First-principles data

* S2W, W recoil, 2H form, one trajectory with 32.6 eV transferred to an atom bound to 6 sulfur atoms, supercell of 150 atoms at 0 K on the r2SCAN+rVV10 lattice, initial momentum approx. 3° off [-1010] and 38° off the direction toward a bonded neighbour, its line passing 1.5 Å from the S site 1.9 Å further on: r2SCAN molecular dynamics (remark: may be off, as a trajectory didn't conserve energy well) primary knock-on atom (PKA) kinetic energy E_k at a simulation time of 8.88 fs 28.69 eV, primary knock-on atom (PKA) kinetic energy E_k at a simulation time of 13.05 fs 24.49 eV, primary knock-on atom (PKA) kinetic energy E_k at a simulation time of 20.08 fs 17.29 eV, primary knock-on atom (PKA) kinetic energy E_k at a simulation time of 29.52 fs 9.43 eV, primary knock-on atom (PKA) kinetic energy E_k at a simulation time of 41.28 fs 3.41 eV, primary knock-on atom (PKA) kinetic energy E_k at a simulation time of 66.12 fs 0.73 eV